First-principles data

crystal & space group & case & method & volume [Å³/atom] \\
\hline
CoFe2Ni & Cmmm & - & PBE & 11.3 \\
PtPd7Si4 & Pmm2 & - & PBEsol & 14.0 \\
Zr$_{3}$HfSi$_{2}$Ge$_{2}$ & Pm & - & PBE & 18.2 \\
Zn$_{6}$S$_{5}$Te & Cm & -1% uniaxial strain parallel to [100] & PBE & 21.5 \\